- Co_4 cluster on the clean IrO2(110) surface, lowest form found, unreacted with the surface: RPBE (remark: the same calculation in r2SCAN+rVV10 missed its lab check; may include a change of the surface itself; rests on an intact structure that is metastable against reacting with the surface; the thin slab distorts) dissociation energy for loss of one atom as an isolated adatom 0.84 eV
- Rh_5 cluster on α-cristobalite SiO2(101) (4.9 NH2/nm²), lowest form found, unreacted with the surface: rev-vdW-DF2 (remark: the same calculation in r2SCAN+rVV10 missed its lab check; may include a change of the surface itself; rests on an intact structure that is metastable against reacting with the surface; the surface is metastable, as it has a lower form) dissociation energy for loss of one atom as an isolated adatom 1.77 eV